DFT-r2SCAN gives Y 3d in orthorhombic BaYCuSe3 in Cmcm, orthorhombic (reference: yttrium, in space group 194) a binding energy relative to the valence band maximum of 156.92 eV, a binding energy shift ΔEB of 1.12 eV, an initial-state contribution to the binding energy shift of -0.08 eV and a core-level shift due to final-state effects of 1.21 eV. DFT-HSE06 predicts that rhombohedral Ca2YBiO6 in R3, rhombohedral has an optical permittivity ε_opt of 3.87, an optical refractive index of 1.97, a birefringence Δn of 0.027, a R (below Eg) of 0.106 and an electronic polarizability of 16.6 Å³ per formula unit. DFT-r2SCAN gives CaZrO3 in R-3 (at 300 K) a median mean free path (MFP) of heat-conducting phonons of 66 nm, a median vg of heat-carrying phonons of 3.6 km s⁻¹ and a κ-weighted median phonon relaxation time of 16 ps. DFT-r2SCAN predicts that trigonal Ba2(BO3)Br in P-3m1, trigonal (at 600 K) has a third-order force as a percentage of the second-order force for classical thermal displacements of 21, a percent of heat-carrying phonon scattering due to four-phonon processes of 17 and a Wigner coherence term as a percentage of total κL of 23. r²SCAN+rVV10 predicts that ZnSnAs2 in P-4m2 has a minimum Zn–As interatomic distance of 2.45 Å and a minimum Sn–As interatomic distance of 2.62 Å. DFT-r2SCAN predicts that tetragonal Hf2ZrNi4Sb4 in I-42m, tetragonal has a vibrational Helmholtz energy A_vib at 50 K of 31 meV/atom, a vibrational Helmholtz energy A_vib at 100 K of 27 meV/atom, a vibrational Helmholtz energy A_vib at 200 K of 9 meV/atom, a vibrational Helmholtz energy A_vib at 298 K of -20 meV/atom, a vibrational Helmholtz energy A_vib at 600 K of -151 meV/atom and a vibrational Helmholtz energy A_vib at 1000 K of -386 meV/atom. DFT-r2SCAN predicts that olivine-type Mg2GeS4 has a static dielectric constant κ of 9.3. DFT-r2SCAN predicts that cubic Dy3Au3Sb4 in I-43d, cubic has a Dy RMS displacement per axis at 0 K of 0.036 Å, an Au RMS displacement per axis at 0 K of 0.035 Å and a Sb RMS displacement per axis at 0 K of 0.036 Å.